Calculated properties

Crystal  System  Functional  Remark  Change in electron barrier height at the top interface relative to the stoichiometric interface [eV]
w-Al0.67Sc0.33N(0001) capacitor (Mo(110) electrodes, shorted, V = 0)  8 cation planes thick, ordered alloy with zigzag chains of the rarer cation, bcc Mo strained to fit the film, abrupt single-domain model, with 2/3 N added for each outermost cation at its top interface, polarized away from the top interface  TASK on r²SCAN+rVV10 geometries  not checked against measurements; an electrode reconstructed  0.84